Simulation summary

Q: What does r2SCAN meta-GGA give for neutral Li in an interstitial position in As1 O6 Pb1 Pt1 (No. 149) (27-atom supercell, referenced to the pure elements)?
A: The formation energy is -3.23 eV.

Task: estimate the MS-B86bl result for a neutral vanadium-on-Ta antisite defect (site 2 of 2) in N4 Ta3 V1 (No. 187) (32-atom supercell, referenced to the pure elements).
Answer: formation energy -0.07 eV

Task: estimate the DFT-LDA result for a neutral Ag-on-Cu antisite defect (site 2 of 2) in Ag1 Bi1 Cu2 F8 (No. 82) (24-atom supercell, referenced to the pure elements) (remark: doubtful: it includes the strain energy of another functional's geometry).
Answer: formation energy 0.28 eV

Task: estimate the PET-OMAD-S (machine-learned potential) result for a neutral Ag vacancy in TiAg2Al9 (P4/mmm) (48-atom cell, from the pure elements).
Answer: formation energy 0.33 eV

Q: What does DFT (PBEsol) give for a neutral B interstitial in HfZr4TiSi4 (P4/m) (30-atom cell, from the pure elements)?
A: The formation energy is -0.79 eV.

Q: What does r2SCAN meta-GGA give for a neutral Mn-on-Ga antisite defect in C2 Ga1 Mn4 Zn1 (No. 187) (32-atom supercell, referenced to the pure elements)?
A: The formation energy is 0.58 eV.

Task: estimate the r²SCAN+SOC result for a neutral vacant P site (site 2 of 3) in ordered GaP0.625Sb0.375 (No. 146) (32-atom supercell, referenced to the pure elements) (remark: doubtful: it includes the strain energy of another functional's geometry).
Answer: formation energy 1.56 eV

Task: estimate the DFT (PBEsol) result for a neutral vacant Pt site in Hf1 Pt1 Rh1 Zn1 (No. 119) (32-atom supercell, referenced to the pure elements).
Answer: formation energy 3.06 eV

Q: What does r2SCAN meta-GGA give for a neutral vacant Al site (site 1 of 2) in Al2 As6 Ga3 In1 (No. 6) (48-atom supercell, referenced to the pure elements)?
A: The formation energy is 4.33 eV.

Q: What does r²SCAN+D3(BJ)+SOC give for a neutral vacant Sb site (3-fold site) in Sb3 Se2 (No. 166) (Sb-rich limit, 35-atom supercell) (remark: doubtful: it includes the strain energy of another functional's geometry)?
A: The formation energy is 0.67 eV.

Task: estimate the r²SCAN+rVV10 result for a neutral vacant Sc site (site 2 of 2) in Ag3 O8 Pd1 Sc3 (No. 12) (30-atom supercell, referenced to the pure elements).
Answer: formation energy 12.85 eV

Q: What does SevenNet-l3i5 (machine-learned potential) give for a neutral vacant O site (site 2 of 4) in Ag3 As1 O4 (No. 2) (32-atom supercell, referenced to the pure elements)?
A: The formation energy is 1.55 eV.